[HSE06 + transition-state theory with a kT/h prefactor] interface-adjacent O vacancy in the SiO2/4H-SiC(11-20) heterostructure, 0.0 Å into the amorphous SiO2 from interface 1, total charge 0, reaction: Si-Si + H2O → Si-OH + H-Si (remark: one path at one site in one model; an end point may not be fully relaxed; may include a change elsewhere in the stack; not checked against measurements): base-10 logarithm of the reverse rate constant (s⁻¹) including zero-point energy at 125 °C = -5.5, base-10 logarithm of the reverse rate constant (s⁻¹) including zero-point energy at 400 °C = 2.3
[HISS + transition-state theory with a kT/h prefactor] O vacancy in the vicinity of the a-InGa3Zn2O8/a-Al2O3 interface, 5.1 Å into the amorphous Al2O3 from interface 2, total charge +1, reaction: H in the O vacancy → the vacancy + H on a nearby anion (remark: one path at one site in one model; the products have a lower arrangement; not checked against measurements): base-10 logarithm of the reverse rate constant (s⁻¹) including zero-point energy at 125 °C = 10.9, base-10 logarithm of the reverse rate constant (s⁻¹) including zero-point energy at 400 °C = 12.0
[r²SCAN + transition-state theory with a kT/h prefactor] regular O site near the interface between amorphous InGaZnO4 and amorphous SiO2 on top of it, 1.2 Å into the amorphous InGaZnO4 from interface 2, total charge +1, reaction: O-H → H on another O, sought towards the channel's middle (remark: one path at one site in one model; not checked against measurements): base-10 logarithm of the reverse rate constant (s⁻¹) including zero-point energy at 125 °C = 10.6, base-10 logarithm of the reverse rate constant (s⁻¹) including zero-point energy at 400 °C = 11.8
[HISS + transition-state theory with a kT/h prefactor] O vacancy near the SiO2/Si0.5Ge0.5(001) interface, with Si0.5Ge0.5 strained to Si, 0.9 Å into the Si0.5Ge0.5 from interface 1, total charge 0, reaction: Si-Si + H2 → Si-H + H-Si (remark: one path at one site in one model; not checked against measurements): base-10 logarithm of the reverse rate constant (s⁻¹) including zero-point energy at 125 °C = -15.7, base-10 logarithm of the reverse rate constant (s⁻¹) including zero-point energy at 400 °C = -3.8
[r²SCAN + transition-state theory with a kT/h prefactor] normally bonded O atom near the interface of amorphous Al2O3 on bixbyite In2O3(001), 1.9 Å into the amorphous Al2O3 from interface 1, total charge +1, reaction: O-H → H on another O, sought towards the channel's middle (remark: one path at one site in one model; the products have a lower arrangement; not checked against measurements): base-10 logarithm of the reverse rate constant (s⁻¹) including zero-point energy at 125 °C = 8.7, base-10 logarithm of the reverse rate constant (s⁻¹) including zero-point energy at 400 °C = 10.6
[RPBE + transition-state theory with a kT/h prefactor] N dangling bond (backed by three Ga) near the interface of Si3N4 on the polar faces of Al0.25Ga0.75N, 0.9 Å into the Al0.25Ga0.75N from interface 2, the N face, (000-1), of Al0.25Ga0.75N against Si3N4, total charge 0, reaction: N• + H2 → N-H + H (remark: one path at one site in one model; the released atom ends up bonded, not free; no saddle lies above both ends; not checked against measurements): base-10 logarithm of the reverse rate constant (s⁻¹) including zero-point energy at 125 °C = 1.7, base-10 logarithm of the reverse rate constant (s⁻¹) including zero-point energy at 400 °C = 6.5
[HISS + transition-state theory with a kT/h prefactor] Si dangling bond (Si₂Ge back-bonds) near the interface of HfO2/SiO2 with Si0.75Ge0.25(001) strained to the Si lattice, 0.4 Å into the Si0.75Ge0.25 from interface 1, the upper (001) face of Si0.75Ge0.25 against SiO2, total charge +1, reaction: Si-H + H in a bond of the channel → bare Si + H2 (remark: one path at one site in one model; the same calculation in HSE06 missed its lab check): base-10 logarithm of the reverse rate constant (s⁻¹) including zero-point energy at 125 °C = 5.5, base-10 logarithm of the reverse rate constant (s⁻¹) including zero-point energy at 400 °C = 8.8
[r²SCAN + transition-state theory with a kT/h prefactor] regular Si-O bond near the a-La2O3/a-SiO2 interface, 2.7 Å into the amorphous SiO2 from interface 1, total charge 0, reaction: Si-O + H2O → Si-OH + H-O (remark: one path at one site in one model; more than one step, with one saddle converged; not checked against measurements): base-10 logarithm of the reverse rate constant (s⁻¹) including zero-point energy at 125 °C = -8.8, base-10 logarithm of the reverse rate constant (s⁻¹) including zero-point energy at 400 °C = 0.3